Simulation summary

ScRhGe(100) surface (space group No. 62), Sc termination above Rh / DFT (r2SCAN) / azimuthally averaged tensile surface stress: 0.1 N/m
MgAlSi(100) surface (space group No. 62), Mg termination above Al / DFT (r2SCAN) / azimuthally averaged tensile surface stress: 1.5 N/m
LaCu2In (space group Fm-3m), (110) surface, ending in LaCu2In over LaCu2In / DFT (r2SCAN) / azimuthally averaged tensile surface stress: 2.0 N/m
La3FeAlS7(10-10) surface (space group No. 173), a half layer of Fe termination above S / DFT (r2SCAN) / azimuthally averaged tensile surface stress: -0.3 N/m
K2Hg7(10-10) surface (space group No. 164), a half layer of Hg termination above 2 Hg / DFT (r2SCAN) / azimuthally averaged tensile surface stress: 0.2 N/m
VO2(M), (001) surface, 2 O termination above V / DFT (r2SCAN) / azimuthally averaged tensile surface stress: -0.6 N/m
LaPt3Al2(10-10) surface (space group No. 191), a half layer of LaPt termination above Al / DFT (r2SCAN) / azimuthally averaged tensile surface stress: 2.0 N/m
Pb2Bi2Te5(10-10) surface (space group No. 164), a half layer of Pb2Te termination above BiTe2 / r²SCAN+rVV10 / azimuthally averaged tensile surface stress: 0.8 N/m